Simulation summary

formula, method, remark, E_m of the W–vacancy complex on Mo sites [eV]
W diffusion in bulk Mo, DFT-r2SCAN, this method missed its lab check, 1.65